DFT results

ordered BiSbSe0.5Te2.5 (Pm, no. 6), two-dimensional (2D) nanosheet, 1 layer thick by PBE+D3(BJ) (remark: doubtful) → E_vac − E_VBM 5.14 eV
YAuPb (F-43m), (110) surface, 11.9 Å film by PBEsol → surface energy γ 1.20 J/m²
PtPd3Te4 (P-3m1, no. 164), (10-10) surface plane, t_film = 10.8 Å by LDA → E_vac − EF 4.95 eV
SnMg2PCl3 (P4/mmm, no. 123), substitutional S impurity at the P site, 1/4 substitution by LDA → substitution energy -0.49 eV
ordered W0.5Mo0.5STe (P3m1, no. 156), substitutional Bi impurity at the Te site (site 1 of 4), 1/12 substitution by PBE+D3(BJ) → substitution energy 1.29 eV
GeP3 (R-3m, no. 166), (10-11) surface plane, t_film = 5.1 Å by PET-MAD-S 1.6 (machine-learned potential) → surface energy γ 0.37 J/m²
ordered Ga0.5Al0.5As (Cm, no. 8), (010) surface plane, t_film = 10.1 Å by HSE06@PBE → calculated energy band gap 1.36 eV
Co2AlO4 (Imma) by PBE → max. atomic spin moment ms 2.443 μ_B